According to SevenNet-l3i5 (machine-learned potential), a neutral vacancy on the tantalum sublattice (V_{Ta}) in a sheet of tantalum disulfide (tantalum-rich, 36 atoms/cell) has an E_form of 4.52 eV.
At the PBE+D3(BJ) level, neutral antisite vanadium on the tungsten sublattice (site 1 of 2) in VMoW₂S₈ (No. 25) (supercell size: 24 atoms) (remark: doubtful) shows a near-Fermi-level density of states (DOS, window half-width ≈ 0.4 eV) of 0.359 states/eV per atom.
At the PBE level, diamond-cubic germanium(111) (No. 227) (H-terminated 13.3 Å slab) shows an ionization energy of 4.43 eV.
At the SevenNet-l3i5 (machine-learned potential) level, NbLiS₃ (No. 161) (remark: without LO-TO splitting) shows a highest phonon wavenumber at q = 0 (without LO–TO splitting) of 433 cm-1.
According to PBE, a cadmium-on-lithium substitution (Cd_{Li}) (site 1 of 2) in Ag₂Mg₃Li₃ (No. 38) (substitution level 1/12) has a near-Fermi-level density of states (DOS, window half-width ≈ 0.4 eV) of 0.353 states/eV per atom.
At the PBE level, Zr₂O₂TeS (No. 4) shows a lattice parameter a of 5.917 Å, a b lattice parameter of 5.909 Å and a c of 5.959 Å.
According to PBE, ZnCdGeSiO6 (R3) has a ρ of 5.820 g/cm^3, a ⟨dNN⟩ of 1.880 Å, a lattice parameter a of 5.008 Å and a mean Cd–neighbor distance (3 nearest neighbors) of 2.194 Å.
According to PBEsol, the (010) surface of Mg3Cu5 (Amm2) (17.9 Å film) has a calculated energy band gap of 0.00 eV.
According to PBE, the (110) surface of chalcopyrite CuGaS2 (I-42d) (5.6 Å film) has an ionization energy of 5.50 eV.
According to PBEsol, I substituting for Br in PbFBr (P4/nmm) (1 in 8) has a substitution energy of 0.54 eV.
At the PBE level, Ti substituting for Nb (site 2 of 2) in NaLiNb2O6 (R3) (1 in 8) shows a substitution energy of 1.77 eV.
According to PBEsol, Sn₂Ge₃SeTe₄ (No. 8) has a volume of 27.4 Å³/atom.
According to PBEsol+D3, a chlorine-on-oxygen substitution (Cl_{O}) (site 4 of 4) in Zn₅MgO₆ (No. 146) (x_Cl = 8.33%) has a calculated max. energy gap near EF of 0.992 eV and a calculated energy gap between occupied and unoccupied states of 0.000 eV.
At the MACE-MPA-0 (machine-learned potential) level, Cr₂WMoSi₈ (No. 2) shows a Voigt–Reuss–Hill shear modulus of 164.3 GPa, a Young's modulus E in the Hill approximation of 398.6 GPa, a highest Γ-point phonon frequency of the simulation cell of 413.0 cm-1, an E_mix (ref. WCrSi₄ and MoCrSi₄, both C2/m) of 2.006 meV atom⁻¹, a Voigt-Reuss-Hill Poisson ratio ν_VRH of 0.212 and a longitudinal wave speed cL in a polycrystal of 8.302 km s⁻¹.
According to PBEsol, the (110) surface of thortveitite (Sc2Si2O7) (C2/m) (10.1 Å film) has an electron affinity (EA) of 2.99 eV.
According to PBE, a gallium-on-aluminum substitution (Ga_{Al}) (next to 4 As) in Al₃PAs₂ (No. 119) (substitution level 1/15) has a substitution energy of 0.31 eV.
According to PET-OMat-S (machine-learned potential), the (010) surface of Nb2AsP (Imm2) (5.1 Å film) has a surface energy γ of 2.36 J/m^2.
At the SevenNet-0 (machine-learned potential) level, VTa₂C₃(010) (No. 15) (9.3 Å thick layer) shows a surface energy γ of 2.65 J/m^2.
According to r2SCAN, D023 hafnium trialuminide(100) (No. 139) (3.9 Å thick layer) (remark: doubtful: it includes the strain energy of another functional's geometry) has a surface energy γ of 1.86 J/m^2.
According to HSE06@PBE, α-quartz germanium dioxide(0001) (9.6 Å thick layer) has a calculated minimum vertical band gap of 5.336 eV. In the lab, bulk GeO2 (hexagonal, quartz type, P3121) shows a band gap of 6.6 eV.
At the SCAN level, In₃ScO₆ (No. 7) shows an effective mass of electrons of 0.28 mₑ.
At the rigid-ion Morse (force field) level, TiGeO₄ (No. 30) shows an E_mix (ref. GeO₂ and TiO₂, both Pbcn) of 8.629 meV atom⁻¹.
At the r2SCAN level, GaIn₂PAs₂ (No. 8) shows a volume of 25.5 Å³/atom.
According to RPBE, cubic zirconium carbide(001) (11.8 Å thick layer) has a near-Fermi-level density of states (DOS, window half-width ≈ 0.2 eV) of 0.164 states/eV per atom.